With DFT (PBEsol), we obtain for the band of the Si-H stretch of SiH bonded to three Si (3 modes per cell) at the reacting site after the step AsH3(g) → AsH2* + H* (at two bonded surface atoms (bare Si and bare Si)) on otherwise H-covered Si(110) (1.3 nm² cell) (remark: not checked against measurements; the product may have lower forms; rough, from few k-points) an IR intensity per cell summed over both in-plane directions of 150 km/mol.
With r2SCAN+rVV10, we obtain for the band of the rock of CH3 bonded to N (the 3rd highest in wavenumber of 4 such; one mode per cell) at the reacting site after the step O-H* + SiMe2(NMe2)2 → O-SiMe2(NMe2)* + HNMe2 on hydroxylated α-cristobalite SiO2(101) (single silanols, 4.9 OH/nm²) (1.6 nm² cell) (remark: not checked against measurements; the product may have lower forms) an out-of-plane IR intensity per cell of 41 km/mol.
With DFT (PBEsol), we obtain for the band of the wag of NH2 bonded to two Si (mixed with the twist of NH2 bonded to two Si; one mode per cell) at the reacting site after the step N-H* + MoCl5 → N-MoCl4* + HCl on NH2/NH-terminated β-Si3N4(0001) (6.0 NH2 nm⁻², 6.0 NH nm⁻²) (1.5 nm² cell) (remark: not checked against measurements; the product may have lower forms) an out-of-plane IR intensity per cell of 12 km/mol.